[HSE06+D3] Cu2MgSnTe4 (I-42m): magnetic moment = 0.00 μB per atom
[r2SCAN] lithium lanthanum tungstate (LiLaW2O8) (P-1): magnetic moment = 0.00 μB per atom
[r2SCAN+rVV10] vacancy-ordered double perovskite rubidium hafnium chloride (Fm-3m): magnetic moment = 0.00 μB per atom
[r2SCAN+U+rVV10] MgCrTi(PO4)3 (R3c) (remark: the magnetic order is undecided): magnetic moment = 0.17 μB per atom
[HSE06] In3SiCN3 (Pm): magnetic moment = 0.00 μB per atom
[r2SCAN] Pd5TlP (P4/mmm): magnetic moment = 0.00 μB per atom
[PBE0] Mg2GeO4 (Fd-3m): magnetic moment = 0.00 μB per atom
[LDA] ScZr3 (P6_3/mmc): magnetic moment = 0.00 μB per atom